A Cl atom (in Cl3Hf; bonded to Hf; one of 2 alike) of the adsorbed product of the step HfCl4 → HfCl3* + Cl* on pristine Co(0001) (at a coverage of 1.19/nm²) was studied in RPBE ΔSCF on r²SCAN+rVV10 geometries (remark: its lab check passed, but had no case like this; the product may have lower forms), where its Cl 2p3/2 core-level binding energy (CLBE, Fermi-level reference, aligned to one measured peak) equals 198.74 eV.